PBE0-D3(BJ)//ωB97X-D3(BJ) run on the gas-phase silylation AlH(CH3)2 + SiH4 → AlH(SiH3)(CH3) + CH4 (remark: not checked against measurements) finished: activation enthalpy at 298 K (from separated reactants, singlet path) = 102.7 kJ/mol
CCSD(T)//PBE0-D3(BJ) run on gas-phase reaction Al(N(CH3)2)2(dmap) → Al(CH3N(CH2)CH2CH(CH3)O)(N(CH3)2) + HN(CH3)2, dmap: 1-dimethylamino-2-propoxide (remark: the same calculation in ωB97M-V missed its lab check on main-group barriers; the saddle lies below the separated products) finished: activation enthalpy at 298 K (one step) = 167.9 kJ/mol